We ran ωB97M-V/SMD//B3LYP-D4 on Si–Si bond rupture in aqueous medium with HF as the etching species (silicon represented by the cluster SiH(SiH3)2–SiH3) (no further explicit waters, etchant at 1 mol/L, direct path with no adduct) (remark: this method missed its lab check) and found that its Gibbs energy barrier at 25 °C (largest rise from the reactants or any minimum reached first) is 187.6 kJ/mol, its log10 of the Eyring rate per bond in s⁻¹ (25 °C, 1 mol/L of etchant) is -20.1 and its log10 of the second-order Eyring rate constant per bond in L mol⁻¹ s⁻¹ (25 °C, dilute limit) is -20.1.
We ran HSE06 on r2SCAN geometries on an In atom (with a share of the trapped electrons; neighbours O at 2.23, 2.27, 2.29 and 2.31 Å; nearest metal Zn at 2.93 Å; 1.93 Å from the defect) at an O vacancy with one H 2.3 Å away (charge -1; as H on metal; the missing O was bonded to 1 In and 3 Zn; the metals nearest to the vacant site are In at 1.9 Å, Zn at 2.0 Å, Zn at 2.2 Å, Zn at 2.2 Å and In at 3.0 Å) in amorphous In-Zn oxide (In:Zn = 1:1) (remark: such values missed their lab check, which had only other elements; a learned potential made the glass; it may ionize in a larger cell; metals trap two of the electrons, and in HSE06 such forms are almost never as stable as charge +1) and found that its quadrupole coupling C_Q of ¹¹⁵In is -178 MHz and its field-gradient asymmetry η is 0.28.
We ran G0W0@ωB97X-D3(BJ)//ωB97X-D3(BJ) on gaseous CH3Cl (name: chloromethane) and found that its binding energy of occupied level 1 (counted from the highest, with levels of like energy grouped) is 11.4 eV, its binding energy of occupied level 2 (counted from the highest, with levels of like energy grouped) is 14.5 eV and its binding energy of occupied level 3 (counted from the highest, with levels of like energy grouped) is 15.9 eV.
We ran GGA-PBEsol on randomly placed interstitial O atoms in TiSi2 in Cmcm (6.1 per 100 lattice sites, begun on the site that a later DFT search found) and found that its change in energy per interstitial (if begun instead on the site that a learned potential chose) is 0.12 eV.
When the reaction SiCl2(g) + H* → SiHCl2* (insertion in a surface bond) at a surface Si atom on H-covered 3C-SiC(001)-2×1 (1.52 nm² cell) is calculated with RPBE//r2SCAN+rVV10 (remark: not checked against measurements), the adsorption energy before reaction (negative if bound) is 0.20 eV and the reaction energy (from the separated reactants to the product) is -0.77 eV.
When oxygen on the nitrogen site next to a silicon-on-nitrogen antisite in β-Si3N4 in P63/m (charge -1, spin 1/2, on the N site with 3 Si at a mean 1.74 Å and the N site with 3 Si at a mean 1.74 Å, about C1 symmetry, nucleus: N with 3 Si at 1.65 to 1.75 Å, 1.75 Å from the atom with the most spin) is calculated with PBEsol on HSE06 geometries, the isotropic ¹⁴N hyperfine coupling a is 7.57 MHz, the axial ¹⁴N hyperfine coupling b (A∥ = a + 2b) is 1.75 MHz, the quadrupole coupling eQVzz/h of ¹⁴N is -1.78 MHz and the net spin on the atom (in its Voronoi cell) is 0.039 electrons.
When nickel on the titanium site in anatase (TiO2) (charge +2, spin 1, about C2 symmetry, nucleus: O with 3 Ti at 1.91 to 2.00 Å, 2.72 Å from the atom with the most spin, mean of 2 alike) is calculated with HSE (remark: a lower, rearranged state exists), the isotropic ¹⁷O hyperfine coupling a is -3.87 MHz, the axial ¹⁷O hyperfine coupling b (A∥ = a + 2b) is -3.10 MHz, the quadrupole coupling eQVzz/h of ¹⁷O is -1.21 MHz, the field-gradient asymmetry η is 0.89, the net spin on the atom (in its Voronoi cell) is 0.034 electrons and the net s spin on the atom (in its PAW sphere) is 0.001 electrons.
When lithium on the gallium site next to phosphorus on the nitrogen site in GaN (charge +1, spin 1/2, about C1 symmetry, nucleus: Ga with 4 N at 1.93 to 1.99 Å, 3.01 Å from the atom with the most spin) is calculated with PBEsol on HSE06 geometries (remark: this charge is never the stable one), the quadrupole coupling eQVzz/h of ⁶⁹Ga is 15.5 MHz and the net spin on the atom (in its Voronoi cell) is 0.004 electrons.
We ran ωB97X-D3(BJ) on gas-phase ligand exchange between HfF4 and BCl3 to form HfClF3 and BCl2F and found that its transition-state entropy at 298 K and 1 bar (relative to the separated reactants, singlet path, step 1 of 2) is -143.5 J/(mol K) and its zero-point contribution to the transition-state enthalpy (relative to the separated reactants, singlet path, step 1 of 2) is 1.2 kJ/mol.
We ran HSE06 ΔSCF on r2SCAN+rVV10 geometries on an F atom (in F5Mo; bonded to Mo, and to In of the surface) of reacted MoF6 (split into F5MoO (with O from the slab, on In) and F (on In)) on hydroxylated (111)-oriented slab of bixbyite In2O3 with 3.4 bridged OH groups per nm² (adsorbate coverage of 0.56 per nm²) (remark: not checked against measurements; other products may be lower) and found that its core-level F 1s binding-energy shift (relative to F bonded to Mo in gaseous MoF6) is -3.97 eV.
When a Zn atom (bonded to 4 O; 3.88 Å from the defect) at interstitial H (charge -1; as H on metal; nearest metals In at 1.9 Å, In at 2.0 Å, In at 2.2 Å, In at 3.0 Å and Zn at 3.3 Å) in amorphous indium zinc oxide with an atomic In:Zn ratio of 2:1 is calculated with r²SCAN (remark: such values missed their lab check; a learned potential made the glass; usually not the lowest form at this charge; includes a lasting rearrangement of the glass), the quadrupole coupling C_Q of ⁶⁷Zn is 32.3 MHz and the field-gradient asymmetry η is 0.72.
We ran HSE06 on r2SCAN geometries on an O atom (neighbours In at 2.07 Å (which has 4 O), In at 2.14 Å (5 O), In at 2.17 Å (5 O); 2.42 Å from the defect) at an O vacancy (charge 0; the missing O was bonded to 4 In; nearest metals In at 1.8 Å, In at 2.0 Å, In at 2.4 Å, In at 2.7 Å and In at 3.9 Å) in amorphous In-Ga-Zn oxide (In:Ga:Zn = 10:1:1) (remark: such values missed their lab check; a learned potential made the glass) and found that its quadrupole coupling C_Q of ¹⁷O is 6.26 MHz and its field-gradient asymmetry η is 0.59.
We ran G0W0@ωB97X-D3(BJ)//ωB97X-D3(BJ) on gaseous Ru(CO)2(PH3) (name: dicarbonyl(phosphine)ruthenium) (remark: not checked against measurements) and found that its binding energy of occupied level 13 (counted from the highest, with levels of like energy grouped) is 17.9 eV, its binding energy of occupied level 14 (counted from the highest, with levels of like energy grouped) is 18.4 eV, its binding energy of occupied level 15 (counted from the highest, with levels of like energy grouped) is 21.9 eV, its binding energy of occupied level 16 (counted from the highest, with levels of like energy grouped) is 33.4 eV and its binding energy of occupied level 17 (counted from the highest, with levels of like energy grouped) is 34.1 eV.
When a Zn atom (bonded to 4 O; 2.53 Å from the defect) at interstitial H (charge -1; as H on metal; nearest metals In at 1.8 Å, Zn at 2.5 Å, Zn at 2.6 Å, Zn at 2.7 Å and Zn at 3.2 Å) in amorphous indium zinc oxide with an atomic In:Zn ratio of 1:3 is calculated with r²SCAN (remark: such values missed their lab check; a learned potential made the glass; usually not the lowest form at this charge), the quadrupole coupling C_Q of ⁶⁷Zn is -16.2 MHz and the field-gradient asymmetry η is 0.86.
We ran r²SCAN on Na on Zn's site next to Na on Zn's site in zinc-blende ZnS in F-43m (charge 0) and found that its Bader charge of S (one atom 2.0 Å from the defect's centre) is -0.55 e, its Bader charge of S (mean over 2 atoms 2.4 Å from the defect's centre) is -1.01 e, its Bader charge of S (one atom 2.6 Å from the defect's centre) is -0.55 e, its Bader charge of Zn (one atom 3.9 Å from the defect's centre) is 0.92 e, its Bader charge of S (mean over 2 atoms 4.0 Å from the defect's centre) is -1.01 e and its Bader charge of Zn (mean over 2 atoms 4.1 Å from the defect's centre) is 0.91 e.
We ran HSE on Be on Al's site next to Si on Al's site in wurtzite AlN in P63mc (in its lowest form at each charge) (remark: not checked against measurements) and found that its change in formation energy at a hydrostatic volume change of -1.5% (charge 0) is -157 meV, its change in formation energy at a hydrostatic volume change of +1.5% (charge 0) is 149 meV, its change in formation energy at -2% biaxial strain in the (001) plane (charge 0) is -337 meV, its change in formation energy at +2% biaxial strain in the (001) plane (charge 0) is 283 meV, its change in formation energy at -1% strain under uniaxial stress along [100] in the most favourable orientation (charge 0) is -64 meV and its change in formation energy at +1% strain under uniaxial stress along [100] in the most favourable orientation (charge 0) is 48 meV.
When a parallel bilayer of CdI2 midway between AbC AbC and AbC BcA stacking (atomic planes listed from the bottom, A/B/C for anions and a/b/c for cations) is calculated with r2SCAN+rVV10 (remark: not checked against measurements), the energy relative to AbC AbC stacking is 16.29 meV per unit cell and the interlayer spacing between the facing atomic planes is 3.638 Å.
We ran PBEsol on r2SCAN geometries on the recoil ejection of MgF4 from the surface of bare MgO(100) modified by 2:1 F-for-O replacement (5.7/nm²) (outward-normal kick to the whole MgF4 group incl. shared ligands, 1 Mg-O and 8 F-Mg bonds to the surface, Mg 0.16 Å below the highest atom, 1.41 nm² cell, 0 K) (remark: not checked against measurements) and found that its frozen-atom removal energy (to take neutral MgF4 far away with every atom frozen) is 16.78 eV.
We ran PBE0-D3(BJ)//ωB97X-D3(BJ) on the gas-phase dissociative ionization e⁻ + ScH(OiPr)2 → Sc(OiPr)2⁺ + H + 2 e⁻ (remark: not checked against measurements) and found that its thermochemical threshold energy at 0 K is 8.43 eV.
We ran LAK ΔSCF on r2SCAN geometries on a Ga atom (with a share of the trapped electrons; neighbours O at 1.85, 1.93 and 1.98 Å; nearest metal Ga at 2.55 Å; 1.46 Å from the defect) at an O vacancy (charge 0; the missing O was bonded to 2 Ga and 1 Zn; nearest metals Ga at 1.3 Å, Ga at 1.5 Å, Zn at 3.1 Å, Ga at 3.9 Å and In at 3.9 Å) in amorphous InGaZnO4 of low density (5.24 g/cm³) (remark: not checked against measurements; a learned potential made the glass) and found that its core-level Ga 2p binding-energy shift (relative to its element's mean in the defect-free film) is -0.51 eV.
We ran HSE on beryllium on the gallium site next to indium on the gallium site in beta-Ga2O3 in C2/m (charge +1, spin 1, on the Ga site with 4 O at a mean 1.84 Å and the Ga site with 6 O at a mean 2.00 Å, about C1 symmetry, nucleus: Ga with 4 O at 1.82 to 1.93 Å, 3.2 Å from the atom with the most spin) and found that its net spin on the atom (in its Voronoi cell) is -0.007 electrons, its net s spin on the atom (in its PAW sphere) is -0.004 electrons, its net p spin on the atom (in its PAW sphere) is -0.008 electrons and its net d spin on the atom (in its PAW sphere) is 0.003 electrons.
We ran r²SCAN on an O atom (bonded to 3 Ga at 1.85 to 2.02 Å) in amorphous Ga-Zn oxide (Ga:Zn = 5:1) (defect-free, quenched sample 7) (remark: such values missed their lab check; a learned potential made the glass) and found that its quadrupole coupling C_Q of ¹⁷O is 6.63 MHz and its field-gradient asymmetry η is 0.19.
We ran r2SCAN + transition-state theory on H_i in a-In-La-O (In:La = 5:1) (average over sites) (remark: a learned potential made the glass; not checked against measurements) and found that its log10 of the lowest-barrier hop's rate per second (charge -1, H moves among the metals, at 100 °C) is 5.3, its log10 of the lowest-barrier hop's rate per second (charge -1, H moves among the metals, at 250 °C) is 7.5 and its log10 of the lowest-barrier hop's rate per second (charge -1, H moves among the metals, at 400 °C) is 8.7.
When calcium on the aluminum site next to fluorine on the oxygen site in α-Al2O3 in R-3c (charge +1, spin 1/2, about C1 symmetry, nucleus: Al with 6 O at 1.80 to 2.17 Å, 2.17 Å from the atom with the most spin) is calculated with r2SCAN on HSE06 geometries (remark: the isotropic part lacks core polarization), the isotropic ²⁷Al hyperfine coupling a is -18.0 MHz and the axial ²⁷Al hyperfine coupling b (A∥ = a + 2b) is 0.32 MHz.
We ran r2SCAN on HSE06 geometries on germanium on the phosphorus site in GaP (charge 0, spin 1/2, about C1 symmetry, nucleus: P with 4 Ga at 2.36 to 2.38 Å, 3.89 Å from the atom with the most spin) (remark: sensitive to the k-mesh) and found that its net spin on the atom (in its Voronoi cell) is 0.051 electrons.
We ran G0W0@ωB97X-D3(BJ)//ωB97X-D3(BJ) on gaseous Si(CH2tBu)F3 (name: trifluoro(neopentyl)silane) and found that its binding energy of occupied level 1 (counted from the highest, with levels of like energy grouped) is 11.6 eV, its binding energy of occupied level 2 (counted from the highest, with levels of like energy grouped) is 12.1 eV, its binding energy of occupied level 3 (counted from the highest, with levels of like energy grouped) is 13.0 eV, its binding energy of occupied level 4 (counted from the highest, with levels of like energy grouped) is 13.5 eV, its binding energy of occupied level 5 (counted from the highest, with levels of like energy grouped) is 14.3 eV and its binding energy of occupied level 6 (counted from the highest, with levels of like energy grouped) is 14.6 eV.
We ran r²SCAN on N on O's site next to Sr on Hf's site in HfZrO4 in Pc (polar orthorhombic phase, Hf and Zr in alternate (001) planes, charge -1, on the O site with 2 Hf at 2.12 to 2.24 Å and 2 Zr at 2.15 to 2.26 Å) (remark: such values missed their lab check) and found that its initial-state O 1s binding-energy shift from the perfect crystal (one atom 2.3 Å from the defect's centre) is -0.28 eV, its initial-state O 1s binding-energy shift from the perfect crystal (one atom 2.4 Å from the defect's centre) is -0.51 eV, its initial-state O 1s binding-energy shift from the perfect crystal (one atom 2.7 Å from the defect's centre, the lower in value of 2 sorts there) is -0.51 eV, its initial-state O 1s binding-energy shift from the perfect crystal (one atom 2.7 Å from the defect's centre, the higher in value of 2 sorts there) is 1.97 eV, its initial-state O 1s binding-energy shift from the perfect crystal (one atom 2.8 Å from the defect's centre) is 0.07 eV and its initial-state O 1s binding-energy shift from the perfect crystal (one atom 3.0 Å from the defect's centre, the lower in value of 2 sorts there) is -0.61 eV.
When the recoil ejection of GeF from the surface of initially bare Ge(100), with buckled dimers (p(2×2)), then modified (added F: 9.4 per nm²) (kick along the outward normal to the group GeF as a whole, which has 2 Ge-Ge and 2 Ge-F bonds to the surface and whose Ge lies 1.73 Å below the highest atom, 1.28 nm² cell at 0 K, one trajectory after a recoil of 5.927 eV) is calculated with r2SCAN molecular dynamics, the magnetic moment within the GeF's atomic spheres (at 150.38 fs) is 0.16 μB, the magnetic moment within the GeF's atomic spheres (at 179.8 fs) is 0.21 μB and the magnetic moment within the GeF's atomic spheres (at 212.49 fs) is 0.24 μB.
When the F-43m phase of ZnTe with In-for-Zn substitution at 6.25% of the Zn positions (doping level 1.1×10²¹ cm⁻³) (neutral dopant repeated periodically, cell clamped at the dopant-free r2SCAN+rVV10 lattice, SO coupling ignored) is calculated with r²SCAN (remark: not checked against measurements; its carriers are neither clearly free nor bound), the mean energy of the minority-spin In s level in the conduction band (above the valence band edge) is 2.10 eV, the bottom of the minority-spin In s level in the conduction band (above the valence band edge) is 1.81 eV, the top of the minority-spin In s level in the conduction band (above the valence band edge) is 2.20 eV, the filling of the minority-spin In s level in the conduction band is 5 % and the share on In of the minority-spin In s level in the conduction band is 36 %.
We ran optB88-vdW//rev-vdW-DF2 on adsorbed cyclo-CH2CH2CH2CHCHCH on the (100) surface of rhodium (remark: the same calculation in rev-vdW-DF2 missed its lab check) and found that its formation energy (against CH4(g) and H2(g)) is 3.75 eV.
We ran r²SCAN on Mg on Si's site in RhSi in Pnma (remark: not checked against measurements) and found that its solution energy (against bulk Mg and bulk Si) is 1.45 eV.
We ran TASK on r2SCAN geometries on Ge-substituted InAlP2 (P-4m2, 3.12% of Al atoms replaced, dopant density 3.4×10²⁰ cm⁻³) (ordered alloy, neutral dopants in a periodic supercell, undoped r2SCAN lattice parameters, without SOC) (remark: not checked against measurements) and found that its energy of the conduction valley at 0.21 of the way from Γ to Z relative to the band edge (undoped host) is 0.113 eV, its change on doping in the energy of the conduction valley at 0.21 of the way from Γ to Z relative to the band edge is -0.028 eV, its energy of the conduction valley at R relative to the band edge (undoped host) is 0.117 eV and its change on doping in the energy of the conduction valley at R relative to the band edge is 0.007 eV.